{"compound": "Ca4MgSe5", "space_group": "R-3m", "method": "r2SCAN+rVV10", "calculated minimum vertical gap between the valence and conduction bands [eV]": 3.32}
{"compound": "Mg2CdS3", "space_group": "Fdd2", "method": "r2SCAN meta-GGA", "calculated minimum vertical gap between the valence and conduction bands [eV]": 3.08}
{"compound": "CsAc3F10", "space_group": "#225", "method": "r2SCAN meta-GGA", "calculated minimum vertical gap between the valence and conduction bands [eV]": 7.03, "calculated electronic band gap Eg with SOC included [eV]": 6.80}
{"compound": "CdIn4Br6", "space_group": "#128", "method": "r2SCAN+rVV10", "calculated minimum vertical gap between the valence and conduction bands [eV]": 1.94}